Calculated properties

Q: What does r2SCAN+U+rVV10 give for V3SI7 (#8)?
A: The formation energy from the elements is -0.60 eV/atom.

Task: estimate the r2SCAN+U+rVV10 result for Cs6Fe3Br14 (#1).
Answer: formation energy from the elements -1.43 eV/atom

Q: What does r2SCAN give for RuRh2Pt6 (#12)?
A: The formation energy from the elements is 0.00 eV/atom.

Task: estimate the r2SCAN result for Hf3Zr3VBi2 (#189).
Answer: formation energy from the elements -0.19 eV/atom

Q: What does r2SCAN give for Ni2RhZn3 (Cmmm)?
A: The formation energy from the elements is -0.33 eV/atom.

Q: What does r2SCAN give for CsNaPbF6 (P312)?
A: The formation energy from the elements is -2.59 eV/atom.

Task: estimate the r2SCAN result for CsHgPdF5 (#74).
Answer: formation energy from the elements -1.92 eV/atom

Q: What does r2SCAN+U give for Na2BaCuV2O8 (C2/c)?
A: The formation energy from the elements is -2.37 eV/atom.

Task: estimate the r2SCAN result for Tl2HgPu3O12 (C2/m).
Answer: formation energy from the elements -1.94 eV/atom

Task: estimate the r2SCAN+rVV10 result for Rb5CuSb2 (#166).
Answer: formation energy from the elements -0.46 eV/atom

Q: What does r2SCAN give for Zr4N3 (#139)?
A: The formation energy from the elements is -1.68 eV/atom.

Q: What does r2SCAN give for NiAgIn4 (P4/mmm)?
A: The formation energy from the elements is -0.12 eV/atom.

Task: estimate the r2SCAN+U result for perovskite CdVO3 (#62).
Answer: formation energy from the elements -2.02 eV/atom

Task: estimate the r2SCAN result for Mg6InGa3 (P21/m).
Answer: formation energy from the elements -0.11 eV/atom

Task: estimate the r2SCAN result for Ta2Ni3Al (#194).
Answer: formation energy from the elements -0.39 eV/atom

Task: estimate the r2SCAN+U result for TlWF6 (P-1).
Answer: formation energy from the elements -2.65 eV/atom